First-principles data

At the r2SCAN level, the (001) surface of PtCu₅Zn₆ in Immm, no. 71 (film thickness 11.5 Å) shows a density of states within about 0.2 eV of the Fermi level of 0.290 states/eV per atom. According to r2SCAN, the (101) surface of Ca₅Ag₄Zn in P4/mmm, no. 123 (film thickness 10.7 Å) has a surface energy of 0.86 J/m². At the HSE06 level, D023 MgAg₃ (remark: doubtful: it includes the strain energy of another functional's geometry) shows a formation energy of -0.16 eV per atom. According to MS1, Ge_{Mo} in 3R-molybdenum disulfide (substituted fraction x = 1/16) (remark: doubtful: the moment doesn't fit the electron count, so bands are partly filled on this k-mesh) has a net spin moment of the cell of 1.895 μB and a largest spin moment on one atom of 0.232 μB. At the r²SCAN+SOC level, Y₂PtSi in Amm2, no. 38 shows a density of states within about 0.4 eV of the Fermi level of 0.586 states/eV per atom. At the HISS level, the (11-20) surface of Sc₂BiS in R-3m, no. 166 (film thickness 7.6 Å) (remark: doubtful: it includes the strain energy of another functional's geometry) shows a surface energy of 0.85 J/m². According to PBEsol, a neutral Zr vacancy (site 2 of 2) in Zr2TiGeO8 in Cmm2 (24-atom cell) has a net spin moment of the cell of 4 μB and a largest spin moment on one atom of 0.827 μB. According to PBEsol, neutral Ta_{Ge} (site 1 of 2) in YGe₂TaO₈ in I-4, no. 82 (24-atom supercell, elemental reference states) (remark: doubtful: two programs disagree under PBEsol) has a formation energy of -2.10 eV.